{"formula": "Cl-for-Al substitution at the metastable Σ5 (310)[001] STGB of θ-CuAl2", "case": "most stable site, one solute atom per 0.91 nm²", "xc": "r2SCAN meta-GGA", "remark": "a lower structure may exist", "shortest Cl-Al distance from the solute [Å]": 2.35, "shortest Cl-Cu distance from the solute [Å]": 3.24, "Bader charge of the Cl solute [e]": -1.03, "Voronoi volume of the Cl solute [Å³]": 21.5}
{"formula": "Cl substituting for Al at the coincidence interface of Al-terminated θ-CuAl2(001) with O-terminated α-quartz SiO2(0001)", "case": "most stable site, one solute atom per 1.08 nm², matched at 3:5 surface cells, rotated by 15°, SiO2 strained by 3.5% and -0.4%", "xc": "r2SCAN meta-GGA", "remark": "an idealized interface, with no sites tried inside the SiO2; the partner has distorted", "shortest Cl-Al distance from the solute [Å]": 2.27, "shortest Cl-O distance from the solute [Å]": 2.85, "Bader charge of the Cl solute [e]": -0.90, "Voronoi volume of the Cl solute [Å³]": 21.5}
{"formula": "Cl substituting for Ni at the metastable form of the coincidence interface of NiAl(110) with N-terminated wurtzite AlN(000-1)", "case": "most stable site, one solute atom per 0.93 nm², matched at 8:11 surface cells, rotated by 12.4°, AlN strained by 3.7% and -2.7%", "xc": "r2SCAN meta-GGA", "remark": "an idealized interface, with no sites tried inside the AlN; the clean interface may be only metastable", "shortest Cl-Al distance from the solute [Å]": 2.25, "shortest Cl-Ni distance from the solute [Å]": 2.27, "shortest Cl-N distance from the solute [Å]": 2.82, "Bader charge of the Cl solute [e]": -0.88, "Voronoi volume of the Cl solute [Å³]": 16.0}